monoclinic K2Sn3Te5 (C2/m), (100) facet, 20.4 Å thick
functional: SCAN
remark: doubtful
calculated minimum direct band gap: 0.369 eV

W3Cr2 (P4/mmm), (110) surface, 4.3 Å film
functional: PET-OMat-S (machine-learned potential)
E_surf: 3.0 J/m^2

tetragonal Hf3Ti2N5 (I4/mmm), neutral point defect H_i, cell size N_atoms = 50
functional: MS-PBEl
average DOS within approximately ±0.4 eV of the Fermi level: 0.377 states/eV per atom

In2Bi3Sb (P-6m2)
functional: r2SCAN+rVV10
average DOS within approximately ±0.4 eV of the Fermi level: 0.513 states/eV per atom

AuCuAl (Ama2), Pd substituting for Au, 1 in 12
functional: r2SCAN+SOC
average DOS within approximately ±0.4 eV of the Fermi level: 0.259 states/eV per atom

InAl3P2As2 (P-4m2), Be substituting for Al (next to 2 As and 2 P), 1 in 12
functional: DD-RSH-CAM
calculated E_LUMO − E_HOMO: 0.000 eV

orthorhombic GdInO3 (Pnma)
functional: HSE
remark: doubtful: it includes the strain energy of another functional's geometry
formation energy from the elements: -2.6 eV/atom

triclinic SrLaGa2 (P-1)
functional: HSE
average DOS within approximately ±0.4 eV of the Fermi level: 0.524 states/eV per atom

trigonal Sn3PtS4Se4 (P3m1), neutral point defect Sn_Se (site 4 of 4), cell size N_atoms = 48
functional: HSE
calculated E_LUMO − E_HOMO: 0.000 eV

Fe2Ge, (110) film, about 11 Å thick
functional: HSE
work function: 4.3 eV

tetragonal TiMnO4 (I-4m2), (100) facet, 3.7 Å thick
functional: GGA-PBEsol
net spin moment: 0.5 Bohr magnetons per atom

cubic CrAsSe (P2_13), (001) facet, 6.0 Å thick
functional: GGA-PBEsol
mean nearest-neighbor separation: 2.430 Å
height difference between the highest and lowest nuclei in the film: 3.954 Å
shortest nearest-neighbor distance: 2.412 Å

monoclinic Ba3WO6 (C2/m)
functional: HSE
calculated largest spacing between adjacent energy levels near the Fermi level: 4.063 eV
calculated E_LUMO − E_HOMO: 4.063 eV

Li4Ba4Bi3Sb (I4mm)
functional: SevenNet-0 (machine-learned potential)
bulk elastic modulus: 31 GPa

Sc4CuC2Sb (P-6m2), Ge substituting for Sb, 1 in 4
functional: r²SCAN
remark: doubtful: the cells may differ in a second way, such as a distortion that only some of them made, so their differences needn't come from the stated change
ΔE_sub: 0.3 eV

Ba2TiNbO6 (Fm-3m), Pt substituting for Ti, 1 in 4
functional: GGA-PBEsol
ΔE_sub: 7.9 eV

orthorhombic Tm2Ni2Al (Immm)
functional: HSE
calculated band gap E_g: 0.0 eV

tetragonal Ta5RhPt4 (P4/mmm)
functional: AM05
average DOS within approximately ±0.2 eV of the Fermi level: 0.642 states/eV per atom

monoclinic YNiAu (P2_1/c)
functional: GGA-PBEsol
softest optical mode frequency at q = 0 (negative if unstable): 64.34 cm^-1

InAl3P3Sb (R3m), Zn substituting for Al (next to 4 P), 1 in 12
functional: optPBE-vdW
ΔE_sub: 0.8 eV

Mo2AsS2 (P21/m), (010) surface, 4.7 Å film
functional: PET-OMAD-S (machine-learned potential)
E_surf: 1.3 J/m^2

orthorhombic MgNb2S4 (Pnnm), (001) facet, 5.0 Å thick
functional: HSE
remark: doubtful
calculated minimum direct band gap: 0.540 eV

tetragonal Cs2UO4 (I4/mmm), (100) facet, 10.9 Å thick
functional: GGA-PBEsol
calculated minimum direct band gap: 1.076 eV

tetragonal RuRhNi2Al4 (P4/mmm), point defect Cu_Ru, site fraction 1/4
functional: r²SCAN
average DOS within approximately ±0.4 eV of the Fermi level: 0.415 states/eV per atom